Computed values

compound, symmetry, method, remark, result
Mn₅WTa₄, P4/mmm, r2SCAN, "metallic, and in good metals electrons carry most of the heat", Pugh's ductility index (B/G) 2.00; vl 5.60 km s⁻¹; S-wave velocity VS 3.07 km s⁻¹; average elastic wave velocity vm 3.42 km s⁻¹; Debye temperature (ΘD) 423 K; κ_min 1.1 W/m·K
Zr3TiPd2, Cmmm, r2SCAN, -, ΔEf -0.39 eV/atom
GaCoV₄C₂, P-6m2, r2SCAN, -, largest local spin moment inside an integration sphere 1.58 μ_B
CuNi₃Ge, Cmcm, r2SCAN, -, interband part of Im ε(ω) at a photon energy of 3 eV 10; interband part of Im ε(ω) at a photon energy of 5 eV 8.1
WAgCl₆, P-1, r2SCAN+U+rVV10, -, mean atomic volume 23.6 Å³/atom
Cu₂CeLiP₂, P-3m1, r2SCAN, -, N(EF) 0.26 per eV per atom
Fe₁₀O₁₁F₉, P1, r2SCAN+U, -, occupation n_3d per Fe atom 5.6; barycentre of the filled part of the Fe 3d band referenced to the valence band edge Ev -5.74 eV; occupation n_2p per O atom 5.1; barycentre of the filled part of the O 2p band referenced to the valence band edge Ev -2.61 eV; occupation n_2p per F atom 5.7; barycentre of the filled part of the F 2p band referenced to the valence band edge Ev -4.47 eV
RbCs₂As₂, C2/c, r2SCAN+rVV10, -, Cs magnetic moment 0.03 μ_B; As magnetic moment 0.15 μ_B